Compound, Space group, Theory, Mean F-band absorption energy E_abs from time-dependent DFT [eV], Lowest F-center absorption energy (TDDFT) [eV], F-band splitting from TDDFT [eV]
Li3OCl, Pm-3m, "TDDFT on the F centre (PBE0, in an embedded cluster)", 3.50, 3.50, 0.00
MgO, Fm-3m, "TDDFT on the F centre (PBE0, in an embedded cluster)", 5.43, 5.43, 0.00
B1 LiF, -, "TDDFT on the F centre (PBE0, in an embedded cluster)", 5.49, 5.49, 0.00